Simulation summary

* interstitial C at the coherent interface of C54 TiSi2(001) with O-terminated α-quartz SiO2(0001), one solute atom per 0.59 nm², matched at 1:1 surface cells, rotated by 0.1°, SiO2 strained by -2.9% and -3.4%, with a the shortest axis and c the longest: r2SCAN (remark: this method missed its lab check; an idealized interface, with no sites tried inside the SiO2; the host has moments that may be an artifact; the conductor would break within itself first; the fracture surfaces are metastable; the bare oxygen-rich face may have a lower form) ΔW_sep per solute atom (Rice-Wang), solute on the TiSi2 fracture surface, negative for embrittlement -0.20 eV, segregation-induced change in W_sep per unit area (solute staying on the TiSi2 fracture surface) -0.05 J m⁻²